DFT results

When the (11$\bar{2}$0) facet of CoPt$_2$Ni$_2$ in R3m, #160 (slab thickness = 6.6 Å) is calculated with DFT-PBEsol, the net magnetic moment μ is 0.8 μ_B/atom.
We ran MACE-MPA-0 (machine-learned potential) on ordered Cu$_2$Zn$_{0.5}$Hg$_{0.5}$SnSe$_2$Te$_2$ in Amm2, #38 and found that its bulk modulus B is 46 GPa.
We ran r²SCAN+rVV10 on V substituting for Se in MgSeO4 in I-4 (1 in 8) (remark: doubtful: it includes the strain energy of another functional's geometry) and found that its substitution energy E$_{sub}$ is -3.8 eV.
We ran DFT-PBEsol on Zr$_3$NbFe$_4$P$_4$ in Pm, #6 and found that its atomic volume is 13 A^3/atom.